| Formula | Symmetry | System | Theory | Remark | ⁶⁷Zn Fermi contact parameter a [MHz] | ⁶⁷Zn dipolar hyperfine coupling T (A∥ = a_iso + 2T) [MHz] |
|---|---|---|---|---|---|---|
| wurtzite zinc oxide | - | N-on-O substitution paired with a Cu-on-Zn substitution (N_{O}–Cu_{Zn}), charge 0, spin 1, about C1 symmetry, nucleus: Zn with 1 N at 1.96 Å and 3 O at 1.97 to 2.00 Å, 3.16 Å from the atom with the most spin | HSE06 | the isotropic part lacks core polarization | -10.6 | 1.07 |
| IGZO | P2/m | F interstitial paired with a F-on-O substitution (Fᵢ–F_{O}), Ga and Zn ordered in rows, charge +2, spin 1, on the O site with 2 Ga and 2 Zn at a mean 1.99 Å, about C1 symmetry, nucleus: Zn with 5 O at 1.96 to 2.13 Å, 5.05 Å from the atom with the most spin | DD-PBE0 on HSE06 geometries | the defect's images may have set the spin's place; the isotropic part lacks core polarization | -13.8 | 0.69 |